DFT results

Q: What does ωB97M-V/SMD//B3LYP-D4 give for the second transition state in the aqueous cleavage of the Si-O bond of Si(CH2Cl)(OH)2-OSiH3 (a cluster model of a low-k film or a silane's monolayer) by F⁻ (3 further explicit waters, etchant at 1 mol/L, associative path; at this point: Si-O breaks)?
A: The Wiberg index of the scissile Si–O bond to the leaving group is 0.19, the intrinsic atomic orbital (IAO) charge on the Si center is 1.85 e and the IAO charge on the leaving O is -1.04 e.